PBEsol run on BeZn₃SeTe₃ (Cm) finished: conduction-band effective mass = 0.15 m₀
r2SCAN run on BeCuAgGeS₄ (I4̄) finished: formation energy from the elements = -0.54 eV per atom